Computed values

According to ωB97X-D3(BJ), the product complex of the gas-phase abstraction Co(tmeda)Cl2 + SiH3 → Co(tmeda)Cl + SiH3Cl (triplet; tmeda: tetramethylethylenediamine) (remark: spin-contaminated) has a total spin population on the atoms of the first reactant of 2.02. According to ωB97X-D3(BJ), the abstraction TS for ScBr<sub>3</sub>(g) + SiH<sub>3</sub>(g) → ScBr<sub>2</sub>(g) + SiH<sub>3</sub>Br(g) (doublet reaction channel) has a total spin population on the atoms of the first reactant of 0.67. At the ωB97X-D3(BJ) level, the pre-reactive complex for the protonolysis reaction IrF<sub>6</sub> + HI → IrF<sub>5</sub>I + HF in the gas phase (quartet PES) shows a total spin population on the atoms of the first reactant of 2.29. According to ωB97X-D3(BJ), the reactant complex of the gas-phase reaction CoCp(CO) + SiF(OH)(OSiH3)2 → CoH(OSiF(OSiH3)2)Cp(CO) (triplet; second reactant: a molecular model of a silanol beside a fluoride; surface modeled: silica) has a total spin population on the atoms of the first reactant of 1.91. According to ωB97X-D3(BJ), the RhClF<sub>5</sub>···Al(CH<sub>3</sub>)<sub>2</sub>F product complex formed by gas-phase ligand exchange between RhF<sub>6</sub> and Al(CH<sub>3</sub>)<sub>2</sub>Cl (quartet PES) has a total spin population on the atoms of the first reactant of 1.80. According to ωB97X-D3(BJ), the product complex of the gas-phase ligand exchange Cu(acac)2 + SiH2Cl2 → CuH(acac) + SiHCl2OC(CH3)(CHC(CH3)(O)) (doublet; acac: acetylacetonate) has a total spin population on the atoms of the first reactant of 0.76. According to ωB97X-D3(BJ), the reactant complex of the gas-phase abstraction AlH(CH3)2 + NH2 → AlH(CH2)(CH3) + NH3 (doublet) has a total spin population on the atoms of the first reactant of 0.50. At the ωB97X-D3(BJ) level, the product complex of the gas-phase abstraction NiCl2 + SiH3 → NiCl + SiH3Cl (doublet) shows a total spin population on the atoms of the first reactant of 0.95.